Relaxed structures from a DFT study of an O vacancy holding one H in amorphous In-Sn oxide (In:Sn = 5:1)

They can include metastable forms and reference structures, such as a clean host or a free molecule. Learned potentials proposed many of the starting structures, and made any amorphous part.

A periodic cell (HIn50O94Sn10, charge +1), relaxed in r2SCAN:
155
Lattice="12.5885 0 0 0 12.5885 0 0 0 12.5885" pbc="T T T"
O 8.664 5.564 0.001
In 7.79 7.559 0.04
O 3.361 8.04 0.044
Sn 10.641 5.839 0.245
In 1.346 7.027 0.229
In 4.385 6.1 0.27
In 6.958 4.353 0.408
O 2.317 2.565 0.51
In 0.265 3.341 0.524
O 10.685 3.699 0.522
O 0.904 9.272 0.858
O 3.68 11.635 0.944
O 6.321 6.329 0.975
In 11.3 9.12 0.99
In 4.357 9.572 1.011
O 6.871 0.109 1.105
O 4.623 4.014 1.094
O 10.189 11.003 1.119
O 12.136 6.993 1.333
In 1.902 0.532 1.471
In 8.02 10.733 1.53
O 2.643 6 1.609
In 11.113 0.136 1.829
O 9.492 1.534 1.765
O -0.001 1.585 1.794
O 8.22 8.517 1.967
O 5.954 10.198 2.239
In 2.89 3.771 2.275
O 10.25 5.667 2.377
In 5.115 12.21 2.352
In 9.715 3.596 2.457
O 7.583 3.693 2.453
O 0.612 4.24 2.471
In 7.642 1.293 2.782
O 1.197 11.695 2.813
O 3.468 8.971 2.905
In 1.368 9.605 2.878
In 6.449 8.254 3.149
O 11.311 8.957 3.084
O 2.387 1.817 3.236
In 12.387 6.044 3.285
In 9.646 7.487 3.409
O 7.986 11.77 3.359
O 5.652 1.28 3.482
O 5.245 6.602 3.455
In 3.178 6.81 3.541
In 6.719 5.109 3.723
In 0.386 2.552 3.809
O 11.004 12.124 3.804
O 1.157 7.551 3.864
O 10.828 2.783 4.008
O 3.151 4.721 4.079
O 7.772 6.822 4.238
O 4.003 11.838 4.313
In 10.798 10.253 4.692
In 1.953 12.405 4.74
O 9.063 9.005 4.771
O 8.142 1.589 4.881
O 10.931 6.332 4.889
In 4.008 9.783 4.935
O 1.829 10.2 4.935
O 6.079 9.29 4.965
In 10.103 0.856 5.113
In 7.687 10.762 5.129
O 0.332 1.002 5.201
O 8.66 4.38 5.234
O 0.241 4.218 5.332
In 5.198 0.661 5.44
O 5.927 4.128 5.368
O 3.331 7.733 5.547
In 3.918 3.604 5.577
In 10.68 4.145 5.687
In 1.28 8.456 5.915
O 9.557 11.525 5.966
O 3.475 1.703 6.138
Sn 7.515 3.039 6.141
In 7.879 7.68 6.158
O 11.791 9.12 6.182
O 6.275 11.769 6.448
O 10.703 2.105 6.718
O 0.638 6.701 6.948
In 11.103 7.179 6.85
O 6.026 2.001 7
O 2.989 4.862 6.992
In 4.255 6.624 7.008
O 7.902 9.561 7.061
O 3.934 10.075 7.103
Sn 0.963 4.641 7.153
H 11.729 11.711 7.158
O 1.839 12.424 7.222
In 0.021 1.055 7.252
O 6.111 7.529 7.328
O 9.163 6.723 7.554
In 5.903 9.818 7.619
O 11.216 4.878 7.699
O 1.17 2.744 7.809
O 8.441 0.575 7.944
O 8.293 3.512 7.988
O 1.419 9.386 7.961
In 8.918 11.165 7.971
In 12.013 10.282 8.237
In 3.001 1.663 8.296
In 6.343 0.344 8.376
Sn 2.666 11.021 8.389
O 5.192 5.228 8.459
In 9.786 1.867 8.667
O 4.214 12.465 8.744
O 3.109 7.1 8.789
O 11.58 8.194 8.77
Sn 9.409 5.12 8.89
In 0.972 7.438 8.978
O 11.643 0.926 9.123
O 7.076 11.03 9.087
O 1.193 5.226 9.169
In 6.371 3.685 9.415
In 6.445 6.978 9.431
O 10.129 10.418 9.431
O 5.457 8.981 9.549
Sn 3.468 5.222 9.641
O 3.75 3.201 9.668
O 0.602 11.322 9.705
O 7.662 5.35 9.789
O 6.44 1.699 9.914
O 10.13 3.409 10.042
O 2.248 0.933 10.126
In 12.122 4.384 10.19
O 10.597 6.062 10.274
In 10.184 8.302 10.364
O 3.032 10.4 10.392
O 7.972 8.188 10.464
In 3.69 8.368 10.553
Sn 0.332 0.669 10.7
O 4.795 6.574 10.748
Sn 6.736 10.017 10.823
O 1.402 8.06 10.905
O 8.712 0.471 11.081
O 0.157 2.652 11.149
In 3.662 12.331 11.242
O 5.635 4.114 11.337
O 5.726 11.711 11.309
In 10.03 11.404 11.441
O 11.487 9.776 11.533
In 1 10.167 11.477
O 2.874 4.97 11.57
Sn 6.752 0.871 11.763
Sn 3.908 3.156 11.873
O 11.27 0.476 12.012
In 9.743 2.107 12.027
O 8.284 10.363 12.044
O 4.708 1.363 12.142
O 12.545 5.311 12.072
O 1.382 12.2 12.195
O 5.949 8.894 12.308
O 7.721 2.544 12.388
O 10.021 7.785 12.467

A periodic cell (HIn50O94Sn10, charge +1), relaxed in HSE06:
155
Lattice="12.5885 0 0 0 12.5885 0 0 0 12.5885" pbc="T T T"
In 7.796 7.554 0.039
O 3.362 8.076 0.032
In 1.341 7.042 0.229
Sn 10.623 5.819 0.283
In 4.375 6.122 0.264
In 6.956 4.359 0.394
O 2.294 2.587 0.494
In 0.229 3.317 0.525
O 10.655 3.666 0.537
O 6.316 6.317 0.909
O 0.88 9.281 0.874
In 11.275 9.101 1.006
In 4.388 9.572 1.014
O 3.698 11.62 0.968
O 6.832 0.109 1.121
O 4.591 4.032 1.079
O 10.183 11.01 1.127
O 12.143 6.983 1.329
In 1.881 0.556 1.489
In 8.01 10.723 1.532
O 2.641 6.041 1.604
O 9.463 1.526 1.786
O 12.564 1.56 1.793
In 11.073 0.138 1.853
O 8.202 8.498 1.971
In 2.863 3.798 2.252
O 5.96 10.199 2.26
O 7.571 3.721 2.445
O 10.236 5.657 2.372
In 5.106 12.192 2.39
In 9.69 3.588 2.483
O 0.602 4.246 2.461
In 7.636 1.249 2.801
O 1.255 11.685 2.822
O 3.501 8.973 2.907
In 1.439 9.608 2.857
O 11.222 8.915 3.076
O 2.377 1.861 3.196
In 6.467 8.268 3.174
In 12.398 6.068 3.263
O 5.259 6.62 3.394
In 9.623 7.461 3.43
O 8.008 11.739 3.36
O 5.671 1.224 3.531
In 3.194 6.815 3.543
In 6.701 5.12 3.709
In 0.401 2.556 3.807
O 1.175 7.566 3.846
O 11.026 12.094 3.818
O 10.856 2.778 3.987
O 3.198 4.731 4.046
O 7.756 6.813 4.267
O 3.991 11.835 4.363
In 10.774 10.22 4.69
O 9.038 8.99 4.788
In 1.934 12.341 4.761
O 8.192 1.591 4.864
O 10.963 6.322 4.865
In 4.026 9.77 4.947
O 1.854 10.168 4.924
O 6.086 9.291 4.974
In 10.123 0.829 5.111
In 7.689 10.762 5.141
O 0.373 1 5.191
O 8.7 4.352 5.184
O 5.947 4.118 5.348
O 0.267 4.2 5.346
In 5.182 0.654 5.49
In 3.927 3.643 5.573
O 3.339 7.728 5.551
In 10.71 4.14 5.658
In 1.279 8.456 5.912
O 9.552 11.511 5.969
Sn 7.545 3.044 6.103
O 11.803 9.099 6.149
O 3.519 1.761 6.178
In 7.866 7.686 6.178
O 6.301 11.767 6.452
O 10.741 2.087 6.677
In 11.12 7.179 6.831
O 6.102 1.984 6.978
O 2.982 4.904 6.955
O 0.646 6.715 6.955
In 4.235 6.652 7.049
O 7.899 9.559 7.08
O 3.967 10.041 7.105
In 0.071 1.088 7.233
Sn 0.969 4.654 7.159
H 11.683 11.678 7.187
O 1.825 12.38 7.194
O 6.106 7.519 7.359
O 9.189 6.714 7.502
O 11.227 4.871 7.649
In 5.924 9.835 7.649
O 1.218 2.759 7.787
O 8.339 3.516 7.936
O 8.498 0.552 8.02
O 1.429 9.426 7.974
In 8.934 11.147 7.983
In 3.028 1.686 8.313
In 12.024 10.295 8.27
In 6.394 0.362 8.38
Sn 2.733 11.04 8.352
O 5.156 5.205 8.482
In 9.843 1.898 8.612
O 4.251 12.494 8.611
Sn 9.425 5.122 8.841
O 3.089 7.102 8.815
O 11.588 8.217 8.762
In 0.961 7.454 8.984
O 11.695 0.982 9.08
O 7.081 11.034 9.102
O 1.166 5.238 9.169
In 6.39 3.7 9.428
In 6.44 6.991 9.457
O 10.105 10.397 9.461
O 5.454 9 9.569
O 3.665 3.216 9.721
Sn 3.469 5.239 9.672
O 7.666 5.357 9.71
O 0.463 11.322 9.813
O 6.44 1.717 9.914
O 10.14 3.419 10.006
O 2.24 0.821 10.051
In 12.109 4.384 10.204
O 10.595 6.075 10.196
O 3.01 10.431 10.342
In 10.188 8.286 10.37
O 7.964 8.186 10.483
In 3.675 8.396 10.55
Sn 0.323 0.665 10.688
O 4.786 6.603 10.743
Sn 6.73 10.034 10.839
O 1.39 8.076 10.914
O 0.179 2.646 11.143
O 8.668 0.441 11.17
O 5.618 4.124 11.327
O 5.693 11.723 11.295
In 3.613 12.318 11.309
In 0.958 10.173 11.498
In 10.02 11.389 11.455
O 2.873 5.014 11.585
O 11.453 9.745 11.571
Sn 6.715 0.873 11.775
Sn 3.892 3.179 11.882
O 11.253 0.477 11.976
In 9.702 2.081 12.049
O 4.675 1.376 12.114
O 12.486 5.293 12.082
O 8.271 10.358 12.062
O 1.417 12.224 12.207
O 5.96 8.915 12.321
O 7.688 2.543 12.389
O 10.022 7.751 12.472
O 8.665 5.553 12.564

A periodic cell (HIn50O94Sn10, charge +1), relaxed in r2SCAN:
155
Lattice="12.5885 0 0 0 12.5885 0 0 0 12.5885" pbc="T T T"
O 8.664 5.561 0.004
In 7.783 7.557 0.035
O 3.361 8.043 0.052
Sn 10.643 5.837 0.22
In 1.364 6.999 0.205
In 4.39 6.104 0.27
In 6.953 4.355 0.424
O 2.317 2.585 0.513
In 0.272 3.361 0.515
O 10.693 3.705 0.508
In 11.323 9.099 0.948
O 0.928 9.269 0.9
O 3.691 11.623 0.947
O 6.32 6.332 0.972
In 4.384 9.57 1.015
O 6.875 0.107 1.129
O 4.625 4.021 1.106
O 10.2 10.993 1.139
O 12.149 6.984 1.29
In 1.919 0.564 1.511
In 8.006 10.714 1.548
O 2.65 5.998 1.612
O 9.485 1.554 1.742
In 11.114 0.183 1.751
O 0.016 1.615 1.792
O 8.195 8.491 1.957
In 2.885 3.798 2.277
O 5.964 10.213 2.273
In 9.72 3.6 2.445
O 10.263 5.663 2.361
In 5.103 12.222 2.362
O 7.588 3.686 2.461
O 0.602 4.264 2.474
In 7.667 1.273 2.805
O 1.245 11.71 2.848
O 3.512 8.969 2.916
In 1.438 9.626 2.886
O 11.23 8.873 3.012
In 6.449 8.245 3.167
O 2.396 1.856 3.257
In 12.381 6.085 3.256
In 9.605 7.444 3.389
O 8.1 11.747 3.376
O 5.681 1.256 3.515
O 5.253 6.585 3.458
In 3.19 6.809 3.537
In 6.711 5.082 3.741
O 11.057 12.195 3.728
In 0.392 2.568 3.808
O 1.17 7.57 3.855
O 10.832 2.789 4.004
O 3.137 4.733 4.092
O 7.764 6.795 4.254
O 3.989 11.85 4.331
In 10.641 10.309 4.399
O 8.991 9.022 4.698
In 1.931 12.388 4.796
O 8.176 1.562 4.899
O 10.928 6.309 4.888
In 4.037 9.795 4.942
O 6.088 9.284 4.983
O 1.855 10.188 4.953
In 10.158 0.866 5.107
O 0.3 1.008 5.214
O 8.651 4.362 5.248
In 7.678 10.785 5.151
O 5.917 4.086 5.373
O 0.249 4.183 5.371
In 5.17 0.661 5.468
O 3.366 7.723 5.539
In 3.898 3.596 5.573
In 10.679 4.144 5.678
O 11.759 9.01 5.836
In 1.354 8.434 5.918
O 9.671 11.51 5.943
Sn 7.516 3.009 6.148
O 3.441 1.702 6.17
In 7.877 7.684 6.153
O 6.261 11.756 6.448
H 11.707 9.685 6.546
O 10.717 2.116 6.74
O 0.634 6.726 6.94
In 11.091 7.101 6.871
O 6.025 1.974 7.014
O 2.999 4.87 6.995
In 4.273 6.627 7.017
O 7.928 9.57 7.042
O 3.931 10.046 7.112
Sn 0.983 4.669 7.162
O 1.755 12.393 7.227
In 0.053 1.168 7.258
O 6.125 7.539 7.337
O 9.138 6.704 7.556
In 5.915 9.809 7.625
O 11.215 4.891 7.699
O 8.457 0.527 7.92
O 1.191 2.789 7.889
O 1.342 9.437 7.942
O 8.291 3.474 7.998
In 8.986 11.125 7.96
In 3.033 1.685 8.338
In 6.363 0.32 8.388
Sn 2.668 11.014 8.38
O 5.189 5.245 8.466
In 11.935 10.511 8.52
In 9.781 1.82 8.675
O 11.537 8.245 8.702
O 4.199 12.464 8.702
O 3.099 7.132 8.778
Sn 9.388 5.088 8.887
In 0.95 7.508 8.974
O 11.646 0.788 9.087
O 7.096 11.012 9.074
O 1.193 5.275 9.167
In 6.339 3.674 9.425
In 6.443 6.968 9.437
Sn 3.453 5.252 9.645
O 5.461 8.981 9.55
O 9.999 10.39 9.592
O 3.779 3.23 9.673
O 7.65 5.325 9.792
O 0.687 11.37 9.814
O 6.433 1.686 9.918
O 10.146 3.379 10.025
O 2.282 0.978 10.174
In 12.129 4.398 10.164
O 10.588 6.048 10.258
In 10.161 8.277 10.344
O 3.052 10.41 10.402
O 7.95 8.171 10.475
In 3.698 8.379 10.56
Sn 0.358 0.688 10.735
O 4.784 6.577 10.749
Sn 6.742 10.019 10.819
O 1.407 8.077 10.91
O 8.711 0.476 11.094
O 0.142 2.659 11.13
O 5.736 11.722 11.296
In 3.669 12.332 11.278
O 5.631 4.126 11.352
O 11.547 9.795 11.527
In 10.007 11.4 11.512
O 2.864 4.979 11.576
In 1.062 10.18 11.562
Sn 6.753 0.874 11.779
Sn 3.91 3.164 11.883
O 11.268 0.492 12.02
In 9.732 2.136 12.005
O 12.551 5.304 12.046
O 8.26 10.352 12.081
O 4.715 1.371 12.169
O 1.399 12.236 12.248
O 5.937 8.9 12.301
O 7.713 2.558 12.377
O 10.024 7.785 12.438

A periodic cell (HIn50O94Sn10, charge +1), relaxed in HSE06:
155
Lattice="12.5885 0 0 0 12.5885 0 0 0 12.5885" pbc="T T T"
In 7.79 7.553 0.035
O 3.359 8.075 0.043
In 1.35 7.03 0.222
Sn 10.624 5.817 0.282
In 4.375 6.123 0.261
In 6.953 4.362 0.406
O 2.294 2.606 0.497
In 0.237 3.343 0.522
O 10.662 3.675 0.535
O 6.313 6.319 0.899
O 0.905 9.271 0.914
In 11.291 9.082 0.975
In 4.405 9.568 1.021
O 3.712 11.608 0.97
O 6.828 0.107 1.141
O 4.592 4.037 1.091
O 10.183 11.004 1.147
O 12.15 6.97 1.318
In 1.895 0.581 1.521
In 7.991 10.707 1.547
O 2.645 6.037 1.606
In 11.068 0.194 1.762
O 9.448 1.552 1.775
O 12.583 1.593 1.791
O 8.188 8.471 1.963
In 2.864 3.816 2.258
O 5.965 10.207 2.292
O 7.565 3.724 2.448
O 10.24 5.651 2.372
In 5.093 12.199 2.402
In 9.684 3.59 2.483
O 0.603 4.265 2.47
In 7.651 1.227 2.817
O 3.529 8.972 2.92
In 1.482 9.619 2.873
O 1.3 11.694 2.85
O 11.168 8.858 3.016
O 2.39 1.89 3.21
In 6.478 8.267 3.194
In 12.399 6.087 3.262
O 5.269 6.616 3.387
In 9.596 7.42 3.424
O 8.086 11.718 3.371
In 3.209 6.815 3.536
O 5.692 1.205 3.558
In 6.687 5.104 3.718
O 11.068 12.169 3.731
In 0.408 2.564 3.805
O 1.19 7.57 3.849
O 10.864 2.781 3.985
O 3.205 4.741 4.055
O 7.75 6.788 4.287
In 10.62 10.292 4.414
O 3.984 11.845 4.384
O 8.975 9.007 4.714
In 1.919 12.323 4.804
O 8.213 1.572 4.874
O 10.961 6.304 4.875
O 1.872 10.155 4.944
O 6.095 9.287 4.993
In 4.052 9.781 4.952
In 10.168 0.847 5.091
O 0.359 1.003 5.201
O 8.704 4.331 5.175
In 7.676 10.789 5.165
O 5.945 4.096 5.357
O 0.277 4.18 5.371
In 5.165 0.661 5.516
O 3.377 7.718 5.542
In 3.918 3.647 5.582
In 10.713 4.133 5.656
O 11.766 8.994 5.823
In 1.358 8.427 5.919
O 9.624 11.511 5.915
Sn 7.551 3.026 6.102
O 3.505 1.771 6.207
In 7.866 7.692 6.176
H 11.712 9.658 6.54
O 6.287 11.763 6.457
O 10.764 2.091 6.688
O 0.644 6.734 6.948
In 11.111 7.094 6.868
O 6.115 1.97 6.998
O 2.985 4.922 6.959
In 4.251 6.666 7.065
O 7.931 9.57 7.059
O 3.978 10.017 7.108
In 0.104 1.172 7.237
Sn 0.983 4.676 7.168
O 1.776 12.363 7.207
O 6.122 7.531 7.372
O 9.159 6.679 7.497
O 11.234 4.875 7.653
In 5.944 9.826 7.658
O 1.241 2.794 7.843
O 8.373 3.479 7.923
O 1.385 9.452 7.949
O 8.528 0.494 8.007
In 9.036 11.096 7.971
In 3.056 1.693 8.348
Sn 2.734 11.018 8.337
In 6.427 0.332 8.39
O 5.141 5.228 8.487
In 11.926 10.562 8.466
In 9.847 1.859 8.609
O 4.241 12.483 8.593
O 11.545 8.246 8.695
Sn 9.395 5.086 8.841
O 3.075 7.132 8.808
In 0.939 7.537 8.979
O 11.704 0.892 9.062
O 7.108 11.009 9.089
O 1.17 5.276 9.169
In 6.322 3.682 9.437
In 6.431 6.974 9.469
O 5.453 8.998 9.572
O 9.974 10.353 9.642
O 3.713 3.239 9.713
Sn 3.433 5.262 9.669
O 7.636 5.313 9.702
O 6.444 1.703 9.913
O 0.523 11.368 9.917
O 10.144 3.382 10.009
O 2.266 0.88 10.105
In 12.107 4.409 10.187
O 10.578 6.053 10.172
O 3.015 10.438 10.348
In 10.176 8.271 10.352
O 7.937 8.155 10.496
In 3.679 8.407 10.559
Sn 0.345 0.694 10.73
O 4.764 6.6 10.744
Sn 6.737 10.031 10.833
O 1.393 8.088 10.924
O 0.161 2.667 11.133
O 8.668 0.445 11.195
O 5.612 4.133 11.346
O 5.706 11.731 11.282
In 3.626 12.321 11.323
In 9.996 11.384 11.525
O 2.857 5.01 11.586
O 11.509 9.759 11.588
In 1.004 10.183 11.572
Sn 6.718 0.874 11.79
Sn 3.893 3.185 11.892
O 11.248 0.498 12.003
In 9.692 2.126 12.007
O 4.683 1.384 12.13
O 12.486 5.301 12.066
O 8.243 10.337 12.101
O 5.939 8.92 12.313
O 1.433 12.257 12.253
O 7.681 2.556 12.38
O 10.03 7.744 12.444
O 8.667 5.55 12.567

A periodic cell (HIn50O94Sn10, charge +1), relaxed in r2SCAN:
155
Lattice="12.5885 0 0 0 12.5885 0 0 0 12.5885" pbc="T T T"
In 1.404 6.739 0.023
In 7.828 7.551 0.044
Sn 10.671 5.798 0.101
O 3.312 8.071 0.066
In 7.042 4.321 0.307
In 0.227 3.287 0.535
O 10.687 3.65 0.505
In 4.454 6.253 0.454
O 2.333 2.579 0.627
O 6.454 6.215 0.866
O 3.706 11.659 0.871
In 11.312 9.067 1.039
O 0.803 9.619 0.997
In 4.335 9.597 1.025
O 6.857 0.119 1.134
O 12.214 7 1.084
O 4.609 4.12 1.17
O 10.184 10.986 1.158
In 1.943 0.549 1.317
In 8.01 10.771 1.571
O 2.563 6.084 1.651
In 11.043 0.189 1.825
O 0.065 1.545 1.847
O 9.442 1.572 1.753
O 8.144 8.527 1.967
O 5.931 10.268 2.228
In 2.775 4.043 2.299
O 10.267 5.669 2.297
In 9.662 3.645 2.445
O 7.502 3.743 2.444
In 5.058 12.223 2.411
O 0.521 4.338 2.465
In 7.583 1.372 2.773
O 5.049 6.963 2.76
O 3.407 9.185 2.942
O 11.021 8.489 3.028
In 1.458 10.009 2.952
O 1.827 12.093 3.013
In 12.247 6.332 3.152
In 6.431 8.392 3.179
In 6.072 5.127 3.403
In 9.356 7.274 3.396
O 7.918 11.788 3.435
O 5.596 1.365 3.456
In 3.103 7.042 3.513
O 2.481 2.508 3.717
H 12.443 10.342 3.691
In 0.342 2.612 3.84
O 10.856 12.123 3.756
O 3.818 5.007 3.898
O 1.109 7.628 3.932
O 10.776 2.801 4
O 7.427 6.699 4.207
O 4.212 11.871 4.438
In 10.821 10.097 4.554
O 8.993 8.883 4.784
O 8.079 1.639 4.896
O 10.886 6.292 4.927
O 6.075 9.283 5.037
In 4.046 9.842 5.034
In 10.019 0.817 5.108
O 1.97 10.318 5.108
In 2.186 12.552 5.055
O 0.358 0.99 5.187
In 3.749 3.408 5.241
O 5.854 4.037 5.228
In 7.758 10.685 5.176
O 0.231 4.131 5.444
O 8.72 4.514 5.434
In 5.434 0.696 5.46
O 3.386 7.744 5.566
In 10.706 4.145 5.716
In 1.303 8.519 5.915
O 9.716 11.414 6.014
Sn 7.471 3.17 6.1
O 3.536 1.543 6.189
In 7.844 7.521 6.16
O 11.77 9.198 6.314
O 6.395 11.731 6.5
O 10.681 2.074 6.693
O 3.004 4.752 6.721
O 0.661 6.704 6.935
In 11.11 7.157 6.854
In 4.249 6.455 6.963
O 6.096 2.017 7.052
O 7.913 9.433 7.092
In 0.042 1.225 7.196
Sn 1.045 4.657 7.162
O 3.964 10.103 7.2
O 6.085 7.41 7.339
O 1.694 12.362 7.267
O 9.187 6.692 7.609
In 5.926 9.744 7.636
O 11.262 4.8 7.841
O 8.472 0.479 7.949
O 1.228 2.774 7.896
O 8.289 3.475 8.03
O 1.447 9.35 7.992
In 8.905 11.067 7.97
In 3.072 1.704 8.343
In 12.023 10.091 8.332
In 6.381 0.296 8.394
Sn 2.655 11.043 8.436
O 5.152 5.117 8.505
In 9.764 1.825 8.627
O 4.24 12.476 8.748
O 3.167 7.032 8.79
O 11.601 8.045 8.829
Sn 9.418 5.075 8.924
O 11.635 0.799 8.998
In 1.039 7.385 8.967
O 7.094 10.967 9.114
O 1.272 5.207 9.177
In 6.413 3.62 9.404
In 6.438 6.936 9.449
O 10.178 10.364 9.395
O 5.468 8.934 9.564
O 0.537 11.224 9.71
O 3.595 3.196 9.841
Sn 3.531 5.228 9.785
O 7.659 5.314 9.808
O 6.418 1.644 9.932
O 2.212 0.754 10.001
O 10.149 3.307 10.056
In 12.166 4.257 10.081
O 10.595 5.985 10.362
In 10.179 8.238 10.393
O 3.016 10.389 10.411
O 7.971 8.162 10.468
Sn 0.299 0.597 10.627
In 3.709 8.367 10.577
O 4.818 6.57 10.821
Sn 6.734 9.974 10.85
O 1.416 8.036 10.9
O 8.702 0.395 11.105
O 0.21 2.561 11.126
In 3.691 12.323 11.212
O 5.621 4.074 11.315
O 5.731 11.683 11.308
O 11.462 9.717 11.541
In 0.985 10.126 11.546
In 10.024 11.341 11.486
O 2.862 5.068 11.708
Sn 6.747 0.824 11.78
O 11.261 0.447 11.992
In 9.744 2.078 11.984
Sn 3.933 3.194 11.994
O 12.575 5.157 11.978
O 8.268 10.318 12.085
O 1.358 12.203 12.141
O 4.689 1.365 12.164
O 7.729 2.503 12.328
O 5.908 8.858 12.321
O 8.723 5.506 12.504
O 9.989 7.766 12.478

A periodic cell (HIn50O94Sn10, charge +1), relaxed in HSE06:
155
Lattice="12.5885 0 0 0 12.5885 0 0 0 12.5885" pbc="T T T"
In 1.397 6.736 0.025
In 7.829 7.555 0.043
Sn 10.656 5.794 0.138
O 3.321 8.076 0.054
In 7.021 4.335 0.315
In 4.434 6.246 0.436
In 0.204 3.273 0.545
O 10.666 3.634 0.513
O 2.319 2.576 0.626
O 6.423 6.237 0.794
O 3.716 11.647 0.876
In 11.307 9.072 1.042
In 4.34 9.591 1.025
O 0.781 9.657 0.994
O 6.831 0.116 1.138
O 4.579 4.114 1.133
O 12.222 7.009 1.099
O 10.178 11.006 1.153
In 1.916 0.548 1.309
O 2.574 6.095 1.646
In 7.998 10.761 1.56
In 11.013 0.198 1.845
O 0.048 1.527 1.843
O 9.418 1.574 1.777
O 8.139 8.516 1.967
O 5.927 10.257 2.234
In 2.778 4.051 2.289
O 10.269 5.668 2.301
O 7.487 3.784 2.445
In 5.047 12.199 2.424
In 9.637 3.645 2.456
O 0.529 4.335 2.454
In 7.587 1.315 2.794
O 5.087 6.944 2.792
O 3.403 9.166 2.934
In 1.47 10.017 2.939
O 11.004 8.511 3.021
O 1.855 12.091 3
In 12.256 6.329 3.149
In 6.443 8.39 3.185
In 9.37 7.282 3.413
O 7.937 11.755 3.421
O 5.619 1.304 3.486
In 6.101 5.134 3.461
In 3.126 7.029 3.517
O 2.479 2.546 3.716
H 12.466 10.301 3.72
In 0.354 2.626 3.842
O 10.875 12.114 3.768
O 3.843 4.995 3.881
O 1.129 7.577 3.949
O 10.8 2.82 3.978
O 7.453 6.713 4.233
O 4.198 11.852 4.458
In 10.822 10.093 4.569
O 8.998 8.894 4.795
O 8.125 1.636 4.881
O 10.898 6.3 4.915
O 6.08 9.29 5.025
In 4.049 9.82 5.038
In 10.039 0.807 5.105
O 1.98 10.291 5.098
In 2.18 12.518 5.052
O 0.394 1 5.177
In 3.743 3.421 5.242
O 5.862 4.012 5.239
In 7.757 10.69 5.177
O 8.73 4.469 5.401
In 5.4 0.674 5.488
O 0.23 4.127 5.466
O 3.394 7.738 5.572
In 10.712 4.147 5.697
In 1.298 8.508 5.91
O 9.701 11.417 6.013
Sn 7.484 3.146 6.085
O 3.544 1.563 6.193
In 7.834 7.551 6.172
O 11.771 9.189 6.328
O 6.411 11.735 6.506
O 10.711 2.059 6.664
O 3.001 4.785 6.694
O 0.659 6.708 6.944
In 11.116 7.145 6.851
O 6.138 1.982 7.029
In 4.241 6.47 6.991
O 7.896 9.448 7.095
In 0.084 1.24 7.178
Sn 1.059 4.663 7.165
O 3.977 10.097 7.2
O 1.693 12.33 7.248
O 6.081 7.409 7.359
O 9.187 6.703 7.579
In 5.929 9.77 7.657
O 11.21 4.806 7.798
O 1.28 2.775 7.854
O 8.507 0.471 8.024
O 8.297 3.479 8.009
O 1.452 9.351 8
In 8.909 11.063 7.971
In 6.41 0.308 8.405
In 3.087 1.708 8.353
In 12.031 10.067 8.351
Sn 2.675 11.047 8.419
O 5.145 5.09 8.507
In 9.81 1.851 8.584
O 4.251 12.488 8.705
O 3.15 7 8.812
O 11.601 8.034 8.841
Sn 9.42 5.085 8.889
O 11.68 0.851 8.972
In 1.032 7.375 8.977
O 7.097 10.969 9.12
O 1.203 5.202 9.166
In 6.446 3.635 9.417
O 10.18 10.358 9.384
In 6.45 6.96 9.459
O 5.469 8.949 9.575
O 0.488 11.225 9.736
Sn 3.576 5.228 9.808
O 7.666 5.332 9.766
O 6.422 1.661 9.934
O 3.539 3.205 9.867
O 2.209 0.717 9.969
O 10.147 3.302 10.04
In 12.138 4.27 10.117
O 10.576 5.972 10.344
In 10.181 8.229 10.403
O 3.007 10.397 10.382
O 7.973 8.168 10.482
Sn 0.299 0.607 10.613
In 3.703 8.376 10.575
O 4.827 6.592 10.802
O 1.41 8.042 10.908
Sn 6.728 9.995 10.857
O 0.217 2.568 11.132
O 8.673 0.387 11.18
In 3.676 12.314 11.219
O 5.596 4.082 11.3
O 5.724 11.704 11.288
In 0.957 10.136 11.541
In 10.017 11.346 11.495
O 11.437 9.713 11.551
O 2.859 5.1 11.7
Sn 6.727 0.838 11.791
O 11.251 0.456 11.946
In 9.717 2.081 11.975
Sn 3.913 3.19 11.988
O 12.538 5.16 12.009
O 4.668 1.368 12.135
O 8.264 10.318 12.086
O 1.372 12.217 12.126
O 7.706 2.521 12.329
O 5.909 8.893 12.322
O 8.716 5.511 12.526
O 9.998 7.75 12.481
